Simulation summary

a-Si–Mg–O–N (23.4 at.% Si, 20.7 at.% Mg, 33 at.% O and 22.9 at.% N) / r²SCAN+rVV10 (remark: a learned potential made the glass) / high-frequency dielectric constant: 3.17 / static dielectric constant ε0: 8.85
a-Hf–Al–O–N (21.9 at.% Hf, 16.5 at.% Al, 48.1 at.% O and 13.6 at.% N) / r²SCAN+rVV10 (remark: a learned potential made the glass) / high-frequency dielectric constant: 4.37 / static dielectric constant ε0: 18.4